First-principles data

formula  system  functional  remark  result
3-layer stack of α-In2Se3 (fourfold side down) in AbBcA BaAcB AbBcA stacking  sites lettered from the bottom, anions in capitals  optB86b-vdW  not checked against measurements; rough, as the gap is nearly or fully closed; sensitive to the choice of valence shells  interlayer binding energy per interface 20.47 meV Å⁻²
5L MoS2 (AbA/BcB/CaC/AbA/CaC)  sites lettered from the bottom, anions in capitals  rev-vdW-DF2  not checked against measurements; this method probably binds layers somewhat too strongly  interlayer binding energy per interface 22.66 meV Å⁻²
6-layer stack of WSe2 in AbA BcB CaC AbA CaC AbA stacking  sites lettered from the bottom, anions in capitals  r²SCAN+rVV10  not checked against measurements  interlayer binding energy per interface 21.92 meV Å⁻²
4-layer WS2 slab with the stacking sequence AbA BcB CbC AcA  sites lettered from the bottom, anions in capitals  rev-vdW-DF2  not checked against measurements; this method probably binds layers somewhat too strongly  interlayer binding energy per interface 22.62 meV Å⁻²
1L-WS2 on polar 1L-CuInP2Se6  2×2 on 1×1 cells, the polar layer strained to fit, the polar layer's dipole away from WS2, which lies on its side without the Cu  rev-vdW-DF2  not checked against measurements; sensitive to the choice of valence shells  energy per unit area required to separate the layers 17.45 meV Å⁻²; van der Waals gap (distance between facing atomic planes) 3.350 Å
parallel bilayer of CdI2-type ZnBr2 on SnS2 sliding from AbC AbC to AbC BcA stacking  sites lettered from the bottom, anions in capitals, strained to a common lattice  rev-vdW-DF2  not checked against measurements; sensitive to the choice of valence shells  interlayer binding energy for AbC AbC stacking 15.00 meV Å⁻²; sliding barrier starting from the AbC AbC stacking configuration 16.32 meV per unit cell; sliding barrier per unit area out of AbC AbC stacking 1.375 meV Å⁻²; sliding barrier out of AbC BcA stacking 9.81 meV per unit cell; maximum restoring shear stress for interlayer sliding away from AbC AbC stacking 296 MPa
a bilayer of ZrSSe (Se-Zr-S from the bottom) on SnS2 sliding from AbC AbC to AbC BcA stacking  sites lettered from the bottom, anions in capitals, strained to a common lattice  r²SCAN+rVV10  not checked against measurements  interlayer binding energy for AbC AbC stacking 16.81 meV Å⁻²; sliding barrier starting from the AbC AbC stacking configuration 22.58 meV per unit cell; sliding barrier per unit area out of AbC AbC stacking 1.912 meV Å⁻²; sliding barrier out of AbC BcA stacking 9.31 meV per unit cell; maximum restoring shear stress for interlayer sliding away from AbC AbC stacking 410 MPa
an antiparallel bilayer of CdI2-type ZnBr2 on ZrSe2 sliding from AbC AcB to AbC BaC stacking  sites lettered from the bottom, anions in capitals, strained to a common lattice  optB86b-vdW  not checked against measurements; sensitive to the choice of valence shells  interlayer binding energy per area in AbC AcB stacking 19.18 meV Å⁻²; sliding barrier out of AbC AcB stacking 18.53 meV per unit cell; sliding barrier per unit area out of AbC AcB stacking 1.520 meV Å⁻²; sliding barrier out of AbC BaC stacking 7.65 meV per unit cell; peak interlayer shear stress out of AbC AcB stacking 318 MPa
a bilayer of BiTeI (Te-Bi-I from the bottom) on BiTeI (I-Bi-Te from the bottom) sliding from AcB CbA to AcB AcB stacking  sites lettered from the bottom, anions in capitals  optB86b-vdW  not checked against measurements; sensitive to the choice of valence shells  interlayer binding energy (in AcB AcB stacking) 20.52 meV/Å²; sliding barrier (out of AcB AcB stacking) 45.09 meV per unit cell; sliding barrier per area (out of AcB AcB stacking) 2.763 meV/Å²; sliding barrier (out of AcB CbA stacking) 14.57 meV per unit cell; peak interlayer shear stress (out of AcB AcB stacking) 530 MPa
1L-ZrSe2 on polar 1L-CuBiP2Se6  √3×√3 on 1×1 cells, rotated by 30°, the polar layer strained to fit, the polar layer's dipole away from ZrSe2, which lies on its side without the Cu  r²SCAN+rVV10  not checked against measurements  energy per unit area required to separate the layers 16.72 meV Å⁻²; van der Waals gap (distance between facing atomic planes) 3.170 Å; ΔV (vacuum above minus vacuum below) -0.391 V; electron transfer to ZrSe2 from the polar layer 2.61 ×10¹² cm⁻²
stack of MoSe2, MoSe2 and WSe2 (bottom to top) in AbA BcB CbC stacking  sites lettered from the bottom, anions in capitals, strained to a common lattice  rev-vdW-DF2  not checked against measurements; sensitive to the choice of valence shells  interlayer binding energy per interface 22.82 meV Å⁻²
monolayer of BN atop a polar In2Te3 monolayer isostructural with α-In2Se3  √3×√3 on 1×1 cells, rotated by 30°, the polar layer strained to fit, the polar layer's dipole towards BN, which lies on its fourfold side  rev-vdW-DF2  not checked against measurements; sensitive to the choice of valence shells  energy per unit area required to separate the layers 13.82 meV Å⁻²; van der Waals gap (distance between facing atomic planes) 3.580 Å